DFT results

Compound & Case & Method & Remark & Energy relative to AcBbA BaAcB stacking [meV per unit cell] & van der Waals gap (distance between facing atomic planes) [angstrom] \\
\hline
a bilayer of α-In2Se3-type In2Te3 (fourfold side down) on α-In2Se3-type In2Te3 (fourfold side up) in AcBbA AcCbA stacking & sites lettered from the bottom, anions in capitals & rev-vdW-DF2 & not checked against measurements; sensitive to the choice of valence shells & 105.48 & 4.155 \\